Simulation summary

Crystal; Case; Method; Remark; Result
Mg in fcc Rh (at the Σ7 (321)[-111] STGB); 1.23 solutes per nm² of boundary; RPBE; the same calculation in r2SCAN missed its lab check; minimum segregation energy over all sites, relative to the most stable bulk Rh site (negative if bound) -0.19 eV
Ag diffusing along the Rh(111)/TiN(111) CSL interface (Ti termination); lattices matched 16:13 by surface cells, in-plane rotation 13.9°, TiN lattice strained to fit by -0.4% and -0.4%; GGA-PBEsol; "the same calculation in r2SCAN missed its lab check; an idealized interface; metastable, as the host can rebuild around the defect"; energy change on segregation from the lowest-energy site in bulk Rh (negative if energetically favourable) -0.30 eV